Computed values

According to DFT (r2SCAN), crystalline InGaZnO₄ (R3m) at a substitutional Ge doping level of 3.1×10²¹/cm³ (Zn-site fraction 25%) (crystal with Ga and Zn in separate layers, periodic array of neutral dopants, at the undoped r2SCAN lattice, no spin-orbit coupling) (remark: not checked against measurements) has a Fermi level above the conduction band edge (undoped host with as many electrons in jellium) of 2.722 eV.
At the TASK on r²SCAN geometries level, ZnO (P63mc) with In on 2.08% of the Zn sites (8.8×10²⁰ cm⁻³) (periodic array of neutral dopants, at the undoped r2SCAN lattice, no spin-orbit coupling) (remark: not checked against measurements) shows a Fermi level above the conduction band edge (undoped host with as many electrons in jellium) of 0.987 eV.
According to DFT (r2SCAN), Hf-substituted R3m InGaZnO₄ (Zn-site fraction 6.25%, dopant density 7.7×10²⁰ cm⁻³) (crystal with Ga and Zn in separate layers, periodic array of neutral dopants, at the undoped r2SCAN lattice, no spin-orbit coupling) (remark: not checked against measurements) has a Fermi level above the conduction band edge (undoped host with as many electrons in jellium) of 1.423 eV.
According to HSE06 on r²SCAN geometries, Al-doped ZnO (P63mc, 2.08% of Zn sites substituted, 8.8×10²⁰ cm⁻³) (periodic array of neutral dopants, at the undoped r2SCAN lattice, no spin-orbit coupling) (remark: not checked against measurements) has a Fermi level above the conduction band edge (undoped host with as many electrons in jellium) of 1.038 eV.